formula & system & theory & remark & result \\
\hline
4-atom Rh nanocluster on the (101) face of α-cristobalite SiO$_2$ carrying 2.4 Me3SiO groups/nm² and 2.4 OH groups/nm² & lowest in energy among the flat-lying isomers & r²SCAN+rVV10 & may include a change of the surface itself; an atom lies within the surface; the flat form isn't level & minimum intra-cluster Rh-Rh bond length 2.31 Å; shortest interatomic distance to H in the surface 1.94 Å; Bader net charge on the supported cluster (positive = electron-deficient) 0.14 e; net spin magnetisation of the cluster by Hirshfeld partitioning 3.8 μB; cluster adhesion energy referenced to the unrelaxed gas-phase cluster in its supported shape (positive means bound) 2.31 eV \\
6-atom Rh cluster on the bare MgO(100) surface & energetically best mounded or standing shape & r²SCAN+rVV10 & - & minimum intra-cluster Rh-Rh bond length 2.32 Å; shortest interatomic distance to O in the surface 2.20 Å; Bader net charge on the supported cluster (positive = electron-deficient) -0.57 e; net spin magnetisation of the cluster by Hirshfeld partitioning 5.8 μB; cluster adhesion energy referenced to the unrelaxed gas-phase cluster in its supported shape (positive means bound) 4.90 eV \\